DFT results

| Crystal | System | Functional | Remark | Result |
|---|---|---|---|---|
| aqueous oxidation of the Si-Si bond of SiH(OH)-SiH2 in the ring SiH(OH)(SiH2)5 (a cluster model of amorphous silicon) by peracetic acid | reactants plus 3 explicit H2O, etchant conc. 1 M, multistep oxidative route | ωB97M-V/SMD//B3LYP-D4 | this method missed its lab check | relative electronic energy of the pre-reactive complex (separated reactants set to zero) -43.5 kJ mol⁻¹; electronic energy of TS1 (Si–O bond formation and 2 H transfers) relative to the separated reactants 4.9 kJ mol⁻¹; E_elec rel. to isolated reactants (INT, adduct) 0.5 kJ mol⁻¹; electronic energy of the second transition state relative to the separated reactants (Si-O forms, Si-Si breaks and O-O breaks) 14.5 kJ/mol; ΔE_elec of the product complex vs. separated reactants -567.0 kJ mol⁻¹ |
| the aqueous cleavage of the Si-O bond of Si(OH)3-OGe(OH)3 (a cluster model of SiGe's oxide) by HF with HCl | 3 further explicit waters, etchant at 1 mol/L, its parts already together, associative path | ωB97M-V/SMD//B3LYP-D4 | this method missed its lab check | relative electronic energy of the pre-reactive complex (separated reactants set to zero) -70.6 kJ mol⁻¹; relative electronic energy of TS1 (Si–F bond forming, separated reactants = 0) -34.9 kJ mol⁻¹; E_el(INT1, adduct) − E_el(separated reactants) -65.5 kJ mol⁻¹; electronic energy change from the isolated reactants to transition state 2 (hydrogen transfer) -52.8 kJ mol⁻¹; electronic energy of the adduct intermediate IM2 with respect to the separated reactants -73.4 kJ mol⁻¹; electronic energy of TS3 (Si-O bond cleavage) relative to the separated reactants -70.9 kJ mol⁻¹ |